Task: estimate the PET-OMAD-S (machine-learned potential) result for C2SiGe3 (Cm) (remark: without LO-TO splitting).
Answer: highest phonon wavenumber at q = 0 (without LO–TO splitting) 958 cm⁻¹

Q: What does hybrid DFT (HSE06) give for hexagonal YSi2 (+0.8% uniaxial strain parallel to [0001]) (remark: doubtful: differences from other cells or methods may come from unequal k-meshes, smearings or other settings; without LO-TO splitting)?
A: The highest phonon wavenumber at q = 0 (without LO–TO splitting) is 424 cm⁻¹.

Q: What does MACE-MPA-0 (machine-learned potential) give for TaZrMo4 (F-43m) (with the lattice vectors of HfZrMo4) (remark: without LO-TO splitting)?
A: The highest phonon wavenumber at q = 0 (without LO–TO splitting) is 207 cm⁻¹.

Task: estimate the hybrid DFT (HSE06) result for NbTaAl (Imma) (remark: without LO-TO splitting).
Answer: highest phonon wavenumber at q = 0 (without LO–TO splitting) 511 cm⁻¹

Task: estimate the MACE-MPA-0 (machine-learned potential) result for TiNb2Mn (Immm) (remark: without LO-TO splitting).
Answer: highest phonon wavenumber at q = 0 (without LO–TO splitting) 253 cm⁻¹

Task: estimate the DFT (r2SCAN) result for Ba2AlNbO6 (Fm-3m) (+1.2% uniaxial strain parallel to [111]) (remark: without LO-TO splitting).
Answer: highest phonon wavenumber at q = 0 (without LO–TO splitting) 753 cm⁻¹

Task: estimate the PET-OMat-S (machine-learned potential) result for YCuZn5 (P4/mmm) (remark: without LO-TO splitting).
Answer: highest phonon wavenumber at q = 0 (without LO–TO splitting) 221 cm⁻¹

Q: What does DFT (r2SCAN) give for Co7Ge (Fm-3m) (remark: without LO-TO splitting)?
A: The highest phonon wavenumber at q = 0 (without LO–TO splitting) is 299 cm⁻¹.

Task: estimate the DFT (PBEsol) result for HfRh2Cu (Fm-3m) (remark: without LO-TO splitting).
Answer: highest phonon wavenumber at q = 0 (without LO–TO splitting) 178 cm⁻¹

Task: estimate the hybrid DFT (HSE06) result for Ag3Pd (I4/mmm) (remark: without LO-TO splitting).
Answer: highest phonon wavenumber at q = 0 (without LO–TO splitting) 175 cm⁻¹

Task: estimate the PET-OMat-S (machine-learned potential) result for MgHg3SeTe3 (R3m) (remark: without LO-TO splitting).
Answer: highest phonon wavenumber at q = 0 (without LO–TO splitting) 248 cm⁻¹

Task: estimate the DFT (PBEsol) result for Cd4Hg2S4TeSe (P1) (+3% biaxial strain in the (001) plane) (remark: without LO-TO splitting).
Answer: highest phonon wavenumber at q = 0 (without LO–TO splitting) 269 cm⁻¹

Task: estimate the HSEsol result for AgSn2 (Fm-3m) (under biaxial strain of +0.8% in the (111) plane) (remark: without LO-TO splitting).
Answer: highest phonon wavenumber at q = 0 (without LO–TO splitting) 126 cm⁻¹

Task: estimate the MACE-MPA-0 (machine-learned potential) result for Ta2GaC MAX phase (remark: without LO-TO splitting).
Answer: highest phonon wavenumber at q = 0 (without LO–TO splitting) 550 cm⁻¹

Q: What does PET-OMat-S+D3(BJ) (machine-learned potential) give for GaVO4 (F-43m) (remark: without LO-TO splitting)?
A: The highest phonon wavenumber at q = 0 (without LO–TO splitting) is 1000 cm⁻¹.

Q: What does PET-OMat-S (machine-learned potential) give for Ta2NbCN2 (Pm) (under +1.5% shear between [100] and [010]) (remark: without LO-TO splitting)?
A: The highest phonon wavenumber at q = 0 (without LO–TO splitting) is 709 cm⁻¹.